Compound & Symmetry & System & Functional & Remark & Result \\
\hline
Ba3Sr3BiSb2Cl3 & Cm, no. 8 & - & r2SCAN & doubtful & conduction-band effective mass 0.45 mₑ \\
CaPd4In2 & P42/mnm, no. 136 & (100) face, thickness t = 11.7 Å & r2SCAN+rVV10 & - & DOS within ~0.2 eV of E_F 0.382 states/eV per atom \\
SrCa2Mg3O6 & C2/m, no. 12 & - & SevenNet-l3i5+D3(BJ) (machine-learned potential) & - & volume 12.2 A^3/atom \\
Ti5Cu3 & Im-3m, no. 229 & - & PBEsol & - & volume 14.4 A^3/atom \\
CoNi4Al5 & C2/m & - & r2SCAN & - & volume 11.7 A^3/atom \\
zinc-blende InN & - & Er substituting for In, 1 in 16 & MS-PBEl & doubtful: it includes the strain energy of another functional's geometry & substitutional energy -2.51 eV \\
Cd4Hg3Te7 & C2, no. 5 & vanadium incorporated on the cadmium sublattice (site 3 of 4), sublattice concentration 1/8 & r2SCAN & - & net spin magnetisation per cell 2.944 Bohr magnetons; maximum local spin moment 2.616 Bohr magnetons \\
In4Cu4BiSb3 & P-43m, no. 215 & - & r2SCAN & - & volume 22.6 A^3/atom \\
Sc5Pd2Au & I4/mcm, no. 140 & neutral V_Sc center (12-fold site), 32-atom supercell, referenced to the pure elements & PBEsol & - & ΔE_f 2.12 eV \\
VMoFe2 & P4/mmm, no. 123 & - & r2SCAN & - & lowest zone-centre optic mode frequency (negative when imaginary) 143.9 1/cm \\
ScAg4 & I4/m, no. 87 & - & HSE06 & - & DOS within ~0.4 eV of E_F 0.296 states/eV per atom \\
Fe7Co2 & P-3m1, no. 164 & (10-10) face, thickness t = 6.9 Å & HSE03 & - & vacuum work function 4.17 eV \\